First-principles data

crystal & space group & system & theory & remark & result \\
\hline
spurrite CCa$_{5}$O$_{11}$Si$_{2}$ & - & silicon-site aluminum ($\mathrm{Al_{Si}}$), site 4e at 0.44 0.22 0.37 & r2SCAN with HSE06 band edges & further charges may be stable & number of unpaired electrons in the 0 charge state 1; number of unpaired electrons in the -1 charge state 0.00 \\
Cu6Zn3Sn3Se4S8 & Cm & Sn vacancy, site 2a at 0.33 0 0.17 & r2SCAN with HSE06 band edges & - & number of unpaired electrons in the -2 charge state 2 \\
PdS$_{6}$Ta$_{2}$ & #12 & sulfur-site phosphorus ($\mathrm{P_{S}}$), site 4i at 0.01 0 0.24 & r2SCAN+rVV10 with HSE06 band edges & - & number of unpaired electrons in the 0 charge state 1; number of unpaired electrons in the -1 charge state 0.00 \\
CsLiCN2 & P2/c & K on Cs's site & r2SCAN with HSE06 band edges & - & number of unpaired electrons in the 0 charge state 0.00; number of unpaired electrons in the -1 charge state 1 \\